DFT results

(2×2)-O_hcp/Ru(0001) at θ_O = 0.25, surface Ru atom (bonded to 9 Ru, and to Cl of the adsorbate; 1.2 Å below the adsorbate-free surface's top heavy atom) beside reacted Cl2 (split into 2 × Cl (on Ru)), adsorption density 0.99 nm⁻² by r2SCAN on r2SCAN+rVV10 geometries (remark: other products may be lower) → ground-state partial charge on Ru from Bader analysis 0.11 e, Ru Bader charge (core-hole state, incl. hole charge) -0.18 e